SrGaAlS4 [Fddd] was studied in r²SCAN, where its shear modulus equals 26 GPa and its elastic modulus equals 64 GPa.

Within r2SCAN+rVV10, Ge(TeO3)2 [#14] is found to have a shear modulus of 26 GPa and an elastic modulus of 66 GPa.

Within r2SCAN+rVV10, Ca2Pd2Si [#15] is found to have a shear modulus of 31 GPa and an elastic modulus of 82 GPa.

In11VMo12O48 [#65] was studied in r2SCAN+U, where its shear modulus equals 89 GPa and its elastic modulus equals 235 GPa.

TaVI6 [#162] was studied in r²SCAN, where its shear modulus equals 5 GPa and its elastic modulus equals 13 GPa.

Ir2ZrSi [Cmcm] was studied in r²SCAN, where its shear modulus equals 102 GPa and its elastic modulus equals 269 GPa.

Within r²SCAN, Sc5ZrN4 [#12] is found to have a shear modulus of 108 GPa and an elastic modulus of 262 GPa.

PtBiSb [#198] was studied in r2SCAN+rVV10, where its shear modulus equals 49 GPa and its elastic modulus equals 128 GPa.

Within GGA-PBEsol, Sc5SiTe5 [#12] is found to have a shear modulus of 38 GPa and an elastic modulus of 95 GPa.

Within r2SCAN+rVV10, SrAg [Pnma] is found to have a shear modulus of 15 GPa and an elastic modulus of 40 GPa.

RhCu4 [#166] was studied in r²SCAN, where its shear modulus equals 71 GPa and its elastic modulus equals 189 GPa.

Within r2SCAN+rVV10, ordered Mg0.5Hg0.5Se [#115] is found to have a shear modulus of 14 GPa and an elastic modulus of 40 GPa.

wurtzite-derived Mg2SbN3 was studied in r²SCAN, where its shear modulus equals 65 GPa and its elastic modulus equals 165 GPa.

Ag2HgSiTe4 [#82] was studied in r2SCAN+rVV10, where its shear modulus equals 14 GPa and its elastic modulus equals 38 GPa.

Within r²SCAN, Pm2InTe [Cmcm] is found to have a shear modulus of 33 GPa and an elastic modulus of 84 GPa.

NbWB [#63] was studied in r²SCAN, where its shear modulus equals 182 GPa and its elastic modulus equals 453 GPa.

Within r²SCAN, Ca2Ga2O5 [Ima2] is found to have a shear modulus of 68.8 GPa and an elastic modulus of 178 GPa.

Within r²SCAN, Li4WO5 [#79] is found to have a shear modulus of 63 GPa and an elastic modulus of 148 GPa.

ZrCuSiAs [#129] was studied in r²SCAN, where its shear modulus equals 83 GPa and its elastic modulus equals 206 GPa.

HfSn9O20 [C2/m] was studied in r²SCAN, where its shear modulus equals 99 GPa and its elastic modulus equals 256 GPa.

Within r2SCAN+rVV10, Cr3Au5 [#65] is found to have a shear modulus of 48 GPa and an elastic modulus of 131 GPa.

Within r²SCAN, TaMnRu2 [Fm-3m] is found to have a shear modulus of 106 GPa and an elastic modulus of 277 GPa.

Zr7TcO16 [#1] was studied in r²SCAN, where its shear modulus equals 89 GPa and its elastic modulus equals 224 GPa.

Within r²SCAN, ordered Zr0.5Ti1.5As [#107] is found to have a shear modulus of 71 GPa and an elastic modulus of 184 GPa.

Within r²SCAN, BaAg2CuV2O8 [#2] is found to have a shear modulus of 23 GPa and an elastic modulus of 61 GPa.

ScPt2Si [#62] was studied in r²SCAN, where its shear modulus equals 69 GPa and its elastic modulus equals 183 GPa.

Co3AlSi5 [#44] was studied in r²SCAN, where its shear modulus equals 61 GPa and its elastic modulus equals 165 GPa.

Within r²SCAN, Mn4Co3 [I4/mmm] is found to have a shear modulus of 102 GPa and an elastic modulus of 254 GPa.

KGaTe2 [#140] was studied in r2SCAN+rVV10, where its shear modulus equals 15 GPa and its elastic modulus equals 38 GPa.

Within r2SCAN+rVV10, Ag8Sn3VTe4S8 [#42] is found to have a shear modulus of 11 GPa and an elastic modulus of 30 GPa.

Ra2Ru3O8 [C2/m] was studied in r²SCAN, where its shear modulus equals 29 GPa and its elastic modulus equals 81 GPa.

MnAu12Zn3 [#187] was studied in r²SCAN, where its shear modulus equals 20 GPa and its elastic modulus equals 58 GPa.